Calculated properties

ThTlInF6 (P-6) (-1.5% biaxial strain in the (0001) plane) was studied in N12, where its mean electronic relative permittivity equals 3.291 and its long-wavelength refractive index (mean over directions) equals 1.814.
ZnSnF6 (zinc hexafluorostannate) (R-3) ((0001) biaxial strain, ε = +3%) was studied in r2SCAN+D3(BJ), where its mean electronic relative permittivity equals 2.206, its long-wavelength refractive index (mean over directions) equals 1.485 and its birefringence (extraordinary less ordinary index) equals 0.005.
Within PBEsol, MgSe (magnesium selenide) (P42/mnm) is found to have a mean electronic relative permittivity of 4.548, a long-wavelength refractive index (mean over directions) of 2.133 and a birefringence (extraordinary less ordinary index) of -0.004. Experiment gives MgSe (phase not stated) a refractive index of 2.44 (at 589 nm). Experiment gives MgSe (rock-salt, Fm-3m) an electronic permittivity of 5.95.
Mg2Zn3Se4Te (Imm2) was studied in PBEsol (remark: doubtful), where its mean electronic relative permittivity equals 6.533 and its long-wavelength refractive index (mean over directions) equals 2.556.
Within r2SCAN+D3(BJ), Ba2HgO2Cl2 (C2/m) is found to have a mean electronic relative permittivity of 3.372 and a long-wavelength refractive index (mean over directions) of 1.836.
Within PBEsol, Tl2SCl4IBr (I4mm) is found to have a mean electronic relative permittivity of 6.347 and a long-wavelength refractive index (mean over directions) of 2.519.
Al2SnSe (I-42d) was studied in PBEsol (remark: doubtful), where its mean electronic relative permittivity equals 13.68 and its long-wavelength refractive index (mean over directions) equals 3.698.
tetragonal hafnium dioxide ((100) biaxial strain, ε = -2.4%) was studied in r2SCAN, where its mean electronic relative permittivity equals 4.778 and its long-wavelength refractive index (mean over directions) equals 2.186. Measurements on unstrained HfO2 (phase not stated) find an electronic permittivity of 4 (refractive index squared) and a refractive index of 2.08 (at 600 nm, 298 K).
Within PBEsol, KRbCdSnCl6 (R3) is found to have a mean electronic relative permittivity of 3.787 and a long-wavelength refractive index (mean over directions) of 1.946.
GeSe2 (C2221) (on the lattice of SiSe2) was studied in PBEsol (remark: doubtful), where its mean electronic relative permittivity equals 9.781 and its long-wavelength refractive index (mean over directions) equals 3.127. As measured, unstrained GeSe2 (phase not stated) has a refractive index of 2.83 (at 589 nm, middle principal value).
Ac4Se3SCl4 (P-43m) was studied in EV93, where its mean electronic relative permittivity equals 4.529, its long-wavelength refractive index (mean over directions) equals 2.128 and its birefringence (extraordinary less ordinary index) equals 0.000.
Cs5HF4 (C2/m) was studied in PBEsol, where its mean electronic relative permittivity equals 2.579 and its long-wavelength refractive index (mean over directions) equals 1.606.
BaHfN2O8 (C2/m) was studied in r2SCAN+D3(BJ), where its mean electronic relative permittivity equals 3.219 and its long-wavelength refractive index (mean over directions) equals 1.794.
Within PBEsol, cubic boron arsenide (under 3 GPa) is found to have a mean electronic relative permittivity of 9.789, a long-wavelength refractive index (mean over directions) of 3.129 and a birefringence (extraordinary less ordinary index) of 0.000. Experimentally, BAs (zincblende, F-43m) at ambient pressure has a refractive index of 3.29 (298 K).
Within PBEsol, CdCN2 (cadmium cyanamide) (R-3m) is found to have a mean electronic relative permittivity of 4.618, a long-wavelength refractive index (mean over directions) of 2.149 and a birefringence (extraordinary less ordinary index) of 0.739.
Sc2InAl2N5 (C2/m) was studied in PBEsol, where its mean electronic relative permittivity equals 7.871 and its long-wavelength refractive index (mean over directions) equals 2.805.
TaNb2N5 (Cmc21) was studied in HLE16 (remark: doubtful), where its mean electronic relative permittivity equals 13.20 and its long-wavelength refractive index (mean over directions) equals 3.634.
Cs3RbLi2P2 (Pm) (uniaxial strain ∥ [100]: -3%) was studied in PBEsol (remark: doubtful), where its mean electronic relative permittivity equals 6.468 and its long-wavelength refractive index (mean over directions) equals 2.543.
ZrGeO4 (zirconium germanate) (Cmmm) ((001) in-plane biaxial strain of +3%, no out-of-plane cell relaxation) was studied in GAM (remark: doubtful), where its mean electronic relative permittivity equals 5.060 and its long-wavelength refractive index (mean over directions) equals 2.249.
BiTeF (P63mc) ((0001) biaxial strain, ε = +2%) was studied in r2SCAN, where its mean electronic relative permittivity equals 8.266 and its long-wavelength refractive index (mean over directions) equals 2.875.
InGa2P3 (Cmc21) was studied in PBEsol (remark: doubtful), where its mean electronic relative permittivity equals 10.63 and its long-wavelength refractive index (mean over directions) equals 3.261.
KAgO2 (Cmcm) was studied in PBEsol, where its mean electronic relative permittivity equals 4.006 and its long-wavelength refractive index (mean over directions) equals 2.002.
Within r2SCAN+D3(BJ)-ATM, CuAg2C3N3S3 (Cm) ((001) biaxial strain, ε = +3.6%) is found to have a mean electronic relative permittivity of 3.585 and a long-wavelength refractive index (mean over directions) of 1.893.
Within PBEsol, YSeF (yttrium fluoroselenide) (Pnma) is found to have a mean electronic relative permittivity of 5.276 and a long-wavelength refractive index (mean over directions) of 2.297.